| Formula | Case | Method | Remark | Ru 3d5/2 binding energy (referenced to the Fermi level, calibrated to one measured line) [eV] | Ru 3d5/2 CLS relative to the substrate component [eV] |
|---|---|---|---|---|---|
| pristine Ru(0001) | surface Ru atom (bonded to H and 9 Ru; level with the adsorbate-free surface's top heavy atom; one of 3 alike) beside reacted HI (split into I (on Ru) and H (on Ru)), θ = 0.99 nm⁻² | PBEsol ΔSCF on r2SCAN+rVV10 geometries | its lab check passed, but had no case like this; other products may be lower | 279.72 | -0.27 |